First-principles data

MACE-MPA-0 (machine-learned potential) gives a Sn atom occupying a Ga lattice site (Sn_Ga) in Ca2InGaN2 in P4mm, no. 99 (1 out of 4) a substitution energy E_sub of 0.48 eV.

PBEsol gives a P atom occupying an As lattice site (P_As) (site 2 of 4) in Al3B3As4Sb2 in P3m1, no. 156 (1 out of 12) a substitution energy E_sub of -0.01 eV.

TM predicts that a Pb atom occupying a Ti lattice site (Pb_Ti) in Ti6Al2O in Fm-3m, no. 225 (1 out of 24) (remark: doubtful: it includes the strain energy of another functional's geometry) has a substitution energy E_sub of 2.72 eV.

AM05 predicts that an I atom occupying a Te lattice site (I_Te) (4-fold site) in V4AgTe8 in I-4m2, no. 119 (1 out of 16) (remark: doubtful: it includes the strain energy of another functional's geometry) has a substitution energy E_sub of 0.00 eV.

HSE06 predicts that a Pd atom occupying a Cu lattice site (Pd_Cu) in stannite copper zinc germanium selenide (1 out of 8) (remark: doubtful: it includes the strain energy of another functional's geometry) has a substitution energy E_sub of 1.05 eV.

optB88-vdW predicts that Pb substituting for In (next to 2 Ir) in SrIrIn4 in Pmma (1 in 16) (remark: doubtful: it includes the strain energy of another functional's geometry) has a substitution energy E_sub of 0.82 eV.

SevenNet-0 (machine-learned potential) gives a Br atom occupying an I lattice site (Br_I) in SrAcO2I in I4mm, no. 107 (1 out of 5) a substitution energy E_sub of -0.44 eV.

PET-OMAD-S (machine-learned potential) gives an Al atom occupying a vanadium lattice site (Al_V) in tetragonal VIr (1 out of 16) a substitution energy E_sub of -0.58 eV.

MACE-MPA-0 (machine-learned potential) predicts that a Sn atom occupying an In lattice site (Sn_In) in Y6RuIn2 in P31m, no. 157 (1 out of 6) has a substitution energy E_sub of -0.74 eV.

HSE06 gives a Ga atom occupying a Zn lattice site (Ga_Zn) (next to 1 Ni and 2 Zn) in La2NiZn3 in Pmm2, no. 25 (1 out of 12) a substitution energy E_sub of -0.60 eV.

LDA gives a Se atom occupying a P lattice site (Se_P) in Ti4P3 in I-43d, no. 220 (1 out of 12) (remark: doubtful: it includes the strain energy of another functional's geometry) a substitution energy E_sub of 0.81 eV.

PBEsol gives a P atom occupying a Se lattice site (P_Se) (next to 3 Zr) in HfZrS2Se2 in P2/m, no. 10 (1 out of 8) (remark: doubtful: it includes the strain energy of another functional's geometry) a substitution energy E_sub of 1.90 eV.